DFT results

compound; space group; functional; formation energy from the elements [eV atom⁻¹]
MnPd4Au4; I4/mmm, tetragonal; DFT-r2SCAN; -0.24
Li2UI6; P-31c, trigonal; r²SCAN+rVV10; -1.23
Sc6CuTe2; P-62m, hexagonal; DFT-r2SCAN; -0.69
MgNi4O5(O2)2; P2/c, monoclinic; r²SCAN+U; -0.93